According to DFT-r2SCAN, RbKAl2Sn2 in P4mm has a D(E$_{F}$) with spin-orbit interaction of 0.15 per eV per atom.

At the r²SCAN+rVV10 level, AuSe$_{4}$Sn$_{3}$ in No. 139 shows a D(E$_{F}$) with spin-orbit interaction of 0.31 per eV per atom.